Computed values

[r2SCAN] orthorhombic Zr3GeB (Cmcm, No. 63): field gradient Vzz (Ge) = 2.12 ×10²¹ V/m², field gradient's asymmetry (Ge) = 0.20, quadrupole coupling size (Ge) = 10.0 MHz, highest NQR line (Ge) = 1.67 MHz, field gradient Vzz (B) = 0.40 ×10²¹ V/m², field gradient's asymmetry (B) = 0.15
[r2SCAN] La2CrTaN5 (P21): field gradient Vzz (Cr) = -3.46 ×10²¹ V/m², field gradient's asymmetry (Cr) = 0.50, quadrupole coupling size (Cr) = 12.5 MHz, highest NQR line (Cr) = 6.53 MHz, field gradient Vzz (Ta) = -24.2 ×10²¹ V/m², field gradient's asymmetry (Ta) = 0.44